We ran HSE06 on a Hf_Zr center in TiZrPb2O6 (R3m) (with the pure elements as reservoirs) (remark: a hybrid suits this metal reservoir poorly; not checked against measurements) and found that its E_form (EF at midgap) is -0.14 eV, its energetically most favorable charge state, Fermi level halfway between VBM and CBM is 0.00 e and its formation energy (charge 0, Fermi level at VBM) is -0.14 eV.

We ran rev-vdW-DF2 with HSE06 band edges on a Co_i center in 3C-SiC (F-43m) (with the pure elements as reservoirs) (remark: a lower state may be missing; not checked against measurements) and found that its E_form (EF at midgap) is 4.41 eV and its energetically most favorable charge state, Fermi level halfway between VBM and CBM is 0.00 e.

We ran r2SCAN+rVV10 with HSE06 band edges on Si on Mo's site in 3R-MoS2 (R3m) (with the pure elements as reservoirs) (remark: not checked against measurements) and found that its E_form (EF at midgap) is 4.00 eV and its energetically most favorable charge state, Fermi level halfway between VBM and CBM is -1 e.

We ran r2SCAN with HSE06 band edges on an As_i center in hawleyite (CdS) (with the pure elements as reservoirs) (remark: a lower state may be missing; not checked against measurements) and found that its E_form (EF at midgap) is 2.57 eV and its energetically most favorable charge state, Fermi level halfway between VBM and CBM is 1 e.

We ran r2SCAN with HSE06 band edges on Er at the Ge position in zinc blende Ge0.5Si0.5 (atoms exchanged with reservoirs of the pure elements) (remark: the guest's 4f shell is frozen; not checked against measurements) and found that its E_form (EF at midgap) is 2.20 eV and its energetically most favorable charge state, Fermi level halfway between VBM and CBM is -1 e.

We ran HSE06 on Zn on Ga's site in GaAl7N8 (Cm) (an ordered alloy, with the pure elements as reservoirs) (remark: a lower state may be missing; not checked against measurements) and found that its E_form (EF at midgap) is 1.41 eV, its energetically most favorable charge state, Fermi level halfway between VBM and CBM is -1 e, its formation energy (charge +1, Fermi level at VBM) is 3.00 eV, its formation energy (charge 0, Fermi level at VBM) is 3.16 eV and its formation energy (charge -1, Fermi level at VBM) is 4.02 eV.

We ran r2SCAN with HSE06 band edges on a P_Ga center in corundum-type Ga2O3 (with the pure elements as reservoirs) (remark: not checked against measurements) and found that its E_form (EF at midgap) is -0.06 eV and its energetically most favorable charge state, Fermi level halfway between VBM and CBM is 2 e.

We ran HSE06 on an Ag_i center in GaN (with the pure elements as reservoirs) (remark: a lower state may be missing; not checked against measurements) and found that its E_form (EF at midgap) is 6.74 eV, its energetically most favorable charge state, Fermi level halfway between VBM and CBM is 1 e and its formation energy (charge +1, Fermi level at VBM) is 5.13 eV.

When Be on W's site in 2H-WSe2 (P63/mmc) (with the pure elements as reservoirs) is calculated with HSE06 (remark: a lower state may be missing; a hybrid suits this metal reservoir poorly; not checked against measurements), the E_form (EF at midgap) is 3.83 eV, the energetically most favorable charge state, Fermi level halfway between VBM and CBM is -1 e, the formation energy (charge -1, Fermi level at VBM) is 4.58 eV and the formation energy (charge -2, Fermi level at VBM) is 5.59 eV.

When a Ni_i center in sinoite (Si2ON2) (with the pure elements as reservoirs) is calculated with rev-vdW-DF2 with HSE06 band edges (remark: a lower state may be missing; not checked against measurements), the E_form (EF at midgap) is 3.10 eV and the energetically most favorable charge state, Fermi level halfway between VBM and CBM is 0.00 e.

When a Nb_Si center in α-quartz SiO2 (P3221) (with the pure elements as reservoirs) is calculated with r2SCAN with HSE06 band edges (remark: not converged with the cell's size; not checked against measurements), the E_form (EF at midgap) is 1.74 eV and the energetically most favorable charge state, Fermi level halfway between VBM and CBM is 1 e.

When H on N's site in YAl3N4 (Cm) (an ordered alloy, on the 2a site with 2 Al + 2 Y neighbours at a mean 1.99 Å, with the pure elements as reservoirs) is calculated with HSE06 (remark: not checked against measurements), the E_form (EF at midgap) is 1.87 eV, the energetically most favorable charge state, Fermi level halfway between VBM and CBM is 2 e, the formation energy (charge +2, Fermi level at VBM) is -1.87 eV, the formation energy (charge +1, Fermi level at VBM) is 0.12 eV and the formation energy (charge 0, Fermi level at VBM) is 2.54 eV.

We ran r2SCAN+rVV10 with HSE06 band edges on a Li_W center in 2H-WS2 (P63/mmc) (with the pure elements as reservoirs) (remark: not checked against measurements) and found that its E_form (EF at midgap) is 3.56 eV and its energetically most favorable charge state, Fermi level halfway between VBM and CBM is -1 e.

When a Gd_Si center in Si2CN4 (Aea2) (with the pure elements as reservoirs) is calculated with r2SCAN with HSE06 band edges (remark: not converged with the cell's size; the guest's 4f shell is frozen; not checked against measurements), the E_form (EF at midgap) is 0.29 eV and the energetically most favorable charge state, Fermi level halfway between VBM and CBM is -1 e.

When interstitial Al in B-Nb2O5 (C2/c) (with the pure elements as reservoirs) is calculated with HSE06 (remark: a lower state may be missing; not checked against measurements), the E_form (EF at midgap) is -6.77 eV, the energetically most favorable charge state, Fermi level halfway between VBM and CBM is 3 e, the formation energy (charge +3, Fermi level at VBM) is -13.03 eV and the formation energy (charge +2, Fermi level at VBM) is -9.40 eV.

When a Ta_Hf center in HfSiO4 (I41/amd) (with the pure elements as reservoirs) is calculated with r2SCAN with HSE06 band edges (remark: not checked against measurements), the E_form (EF at midgap) is 2.72 eV and the energetically most favorable charge state, Fermi level halfway between VBM and CBM is 1 e.

When interstitial B in zinc-blende AlAs (F-43m) (with the pure elements as reservoirs) is calculated with HSE06 (remark: a lower state may be missing; not checked against measurements), the E_form (EF at midgap) is 4.41 eV, the energetically most favorable charge state, Fermi level halfway between VBM and CBM is 1 e, the formation energy (charge +1, Fermi level at VBM) is 3.37 eV, the formation energy (charge 0, Fermi level at VBM) is 4.73 eV and the formation energy (charge -1, Fermi level at VBM) is 6.20 eV.

We ran HSE06 on a Pb_Ga center in GaAs (with the pure elements as reservoirs) (remark: not checked against measurements) and found that its E_form (EF at midgap) is 1.74 eV, its energetically most favorable charge state, Fermi level halfway between VBM and CBM is 1 e, its formation energy (charge +1, Fermi level at VBM) is 1.06 eV and its formation energy (charge 0, Fermi level at VBM) is 2.40 eV.

When a Cl_O center in t-ZrO2 (with the pure elements as reservoirs) is calculated with rev-vdW-DF2 with HSE06 band edges (remark: not checked against measurements), the E_form (EF at midgap) is 3.83 eV and the energetically most favorable charge state, Fermi level halfway between VBM and CBM is 1 e.

When B on Bi's site in rhombohedral Bi2Te3 (R-3m) (with the pure elements as reservoirs) is calculated with rev-vdW-DF2 with HSE06 band edges (remark: not checked against measurements), the E_form (EF at midgap) is 2.42 eV and the energetically most favorable charge state, Fermi level halfway between VBM and CBM is 0.00 e.

We ran HSE06 on Ca on In's site in zinc-blende InAs (F-43m) (with the pure elements as reservoirs) (remark: not checked against measurements) and found that its E_form (EF at midgap) is 0.06 eV, its energetically most favorable charge state, Fermi level halfway between VBM and CBM is -1 e, its formation energy (charge 0, Fermi level at VBM) is 0.15 eV and its formation energy (charge -1, Fermi level at VBM) is 0.27 eV.

When a B_Al center in YAG (Al5Y3O12) (on the 24d site with 4 O neighbours at a mean 1.77 Å, with the pure elements as reservoirs) is calculated with r2SCAN with HSE06 band edges (remark: not checked against measurements), the E_form (EF at midgap) is 2.46 eV and the energetically most favorable charge state, Fermi level halfway between VBM and CBM is 0.00 e.

We ran rev-vdW-DF2 with HSE06 band edges on interstitial N in ZnTe (F-43m) (with the pure elements as reservoirs) (remark: a lower state may be missing; not checked against measurements) and found that its E_form (EF at midgap) is 3.13 eV and its energetically most favorable charge state, Fermi level halfway between VBM and CBM is -1 e.

When a C_i center in alpha-Al2O3 (R-3c) (with the pure elements as reservoirs) is calculated with HSE06 (remark: a lower state may be missing; not checked against measurements), the E_form (EF at midgap) is 8.07 eV, the energetically most favorable charge state, Fermi level halfway between VBM and CBM is 2 e, the formation energy (charge +4, Fermi level at VBM) is -6.68 eV, the formation energy (charge +2, Fermi level at VBM) is -0.04 eV, the formation energy (charge 0, Fermi level at VBM) is 9.19 eV and the formation energy (charge -1, Fermi level at VBM) is 14.06 eV.

When an As_Sr center in cubic perovskite TiSrO3 (with the pure elements as reservoirs) is calculated with r2SCAN with HSE06 band edges (remark: not checked against measurements), the E_form (EF at midgap) is 4.97 eV and the energetically most favorable charge state, Fermi level halfway between VBM and CBM is 1 e.

When a Mg_i center in Ge (with the pure elements as reservoirs) is calculated with rev-vdW-DF2 with HSE06 band edges (remark: an unsure finite-size correction; a lower state may be missing; not checked against measurements), the E_form (EF at midgap) is 1.85 eV and the energetically most favorable charge state, Fermi level halfway between VBM and CBM is 2 e.

We ran r2SCAN with HSE06 band edges on a Nb_C center in cubic diamond (C) (with the pure elements as reservoirs) (remark: not converged with the cell's size; not checked against measurements) and found that its E_form (EF at midgap) is 13.42 eV and its energetically most favorable charge state, Fermi level halfway between VBM and CBM is 0.00 e.

When a Cr_Mo center in 2H-MoSe2 (with the pure elements as reservoirs) is calculated with r2SCAN+rVV10 with HSE06 band edges (remark: a lower state may be missing; not checked against measurements), the E_form (EF at midgap) is 1.11 eV and the energetically most favorable charge state, Fermi level halfway between VBM and CBM is 0.00 e.

When H on O's site in rutile GeO2 (P42/mnm) (with the pure elements as reservoirs) is calculated with HSE06 (remark: not checked against measurements), the E_form (EF at midgap) is 3.22 eV, the energetically most favorable charge state, Fermi level halfway between VBM and CBM is 1 e and the formation energy (charge +1, Fermi level at VBM) is 1.32 eV.

When a H_i center in Al7InN8 (Cm) (an ordered alloy, with the pure elements as reservoirs) is calculated with HSE06 (remark: a lower state may be missing; not checked against measurements), the E_form (EF at midgap) is 0.63 eV, the energetically most favorable charge state, Fermi level halfway between VBM and CBM is 1 e, the formation energy (charge +1, Fermi level at VBM) is -1.65 eV and the formation energy (charge -1, Fermi level at VBM) is 4.75 eV.

When interstitial Ni in h-BN (P63/mmc) (with the pure elements as reservoirs) is calculated with r2SCAN+rVV10 with HSE06 band edges (remark: a lower state may be missing; not checked against measurements), the E_form (EF at midgap) is 3.21 eV and the energetically most favorable charge state, Fermi level halfway between VBM and CBM is 0.00 e.

When a N_Se center in α-GeSe (Pnma) (with the pure elements as reservoirs) is calculated with HSE06 (remark: not checked against measurements), the E_form (EF at midgap) is 1.56 eV, the energetically most favorable charge state, Fermi level halfway between VBM and CBM is -1 e, the formation energy (charge +1, Fermi level at VBM) is 1.99 eV and the formation energy (charge -1, Fermi level at VBM) is 2.24 eV.